Calculated properties

Calculations on CuSbTe2 (P3m1) with GGA-PBEsol yield an electronic density of states near the Fermi level (within about 0.2 eV) of 0.449 states/eV per atom and an average electron speed at the Fermi level of 4.163 10⁵ m/s.
Calculations on SnGe$_2$C$_2$ (R3m, No. 160) with rSCAN yield an electronic density of states near the Fermi level (within about 0.2 eV) of 0.275 states/eV per atom.
With LDA, we obtain for NbSiC$_2$ (P3m1, No. 156) an electronic density of states near the Fermi level (within about 0.2 eV) of 0.602 states/eV per atom and an average electron speed at the Fermi level of 2.982 10⁵ m/s.
With SCAN, we obtain for NbNCl (Pmn21) an electronic density of states near the Fermi level (within about 0.2 eV) of 0.342 states/eV per atom.